Calculated properties

a-InGaZnO₄ at a low density of 5.53 g/cm³, O atom (neighbours Ga at 1.84 Å (which has 4 O), Ga at 1.85 Å (4 O), Zn at 2.05 Å (5 O); 3.44 Å from the defect) at an O vacancy (charge 0; the missing O was bonded to 2 In and 1 Ga; nearest metals In at 1.5 Å, In at 2.0 Å, Ga at 2.9 Å, Ga at 3.2 Å and In at 3.2 Å), broadening = 1 eV, energy calibrated to expt. ZnO peak
functional: r2SCAN with half a core hole
remark: not checked against measurements; a learned potential made the glass
oxygen K-edge photoabsorption cross section at peak 1 of 4: 1.09 Mb
absolute height of the 2nd of 4 peaks in the oxygen K-edge absorption spectrum: 1.12 Mb
O K-edge XANES intensity at the top of peak 3 of 4 (as a cross section): 0.78 Mb
O K-edge XAS peak cross-section (peak 4 of 4): 0.48 Mb